reaction Co(EtCp)2(g) + 28/3 O3(g) → Co(s) + 14 CO2(g) + 9 H2(g) | rev-vdW-DF2 (remark: this method missed its lab check, putting depositions too far uphill) | ΔE_rxn (electronic): -66.93 eV | reaction Gibbs energy at 200 °C with all gaseous species at partial pressures of 1 bar: -75.62 eV | reaction Gibbs energy at 300 °C with all gaseous species at partial pressures of 1 bar: -77.19 eV | reaction Gibbs energy at 400 °C with all gaseous species at partial pressures of 1 bar: -78.76 eV